First-principles data

formula & space group & case & functional & result \\
\hline
(100) CdZn2O3 surface & I-4m2, #119 & 5.0 Å slab & HSE06 & ⟨dNN⟩ 1.948 Å; film thickness t from the outermost nuclear positions 3.364 Å; minimum interatomic distance 1.867 Å \\
TaVMo & - & (100) surface slab, ~8 Å thick, indexed on the ordered crystal's axes, outermost V replaced by Cr & PBEsol & ⟨dNN⟩ 2.576 Å; thickness excluding van der Waals radii 6.086 Å; nearest-neighbor distance between a substituted site and the rest of the film 2.552 Å \\
(001) In3AsS2 surface & Immm, #71 & 11.9 Å slab & r2SCAN & ⟨dNN⟩ 2.698 Å; film thickness t from the outermost nuclear positions 9.907 Å; minimum interatomic distance 2.604 Å \\
(100) CePd2Si2 surface & I4/mmm, #139 & 8.3 Å slab & PBEsol & ⟨dNN⟩ 2.516 Å; film thickness t from the outermost nuclear positions 6.355 Å; minimum interatomic distance 2.319 Å \\
MgCu2Se2 & R-3m & (11-20) surface, 3.9 Å film & HSE06 & ⟨dNN⟩ 2.366 Å; film thickness t from the outermost nuclear positions 2.513 Å; minimum interatomic distance 2.316 Å \\
InAlS2 & I4/mcm & (100) surface, 3.9 Å film & r2SCAN & ⟨dNN⟩ 2.419 Å; film thickness t from the outermost nuclear positions 2.282 Å; minimum interatomic distance 2.261 Å \\
Ga3B2P3Sb2 & R3m & (11-20) surface, 5.6 Å film & r2SCAN & ⟨dNN⟩ 2.177 Å; film thickness t from the outermost nuclear positions 5.097 Å; minimum interatomic distance 1.682 Å \\
(001) Ti5Co6Cu surface & Immm, #71 & 12.1 Å slab & r2SCAN & ⟨dNN⟩ 2.436 Å; film thickness t from the outermost nuclear positions 10.51 Å; minimum interatomic distance 2.308 Å \\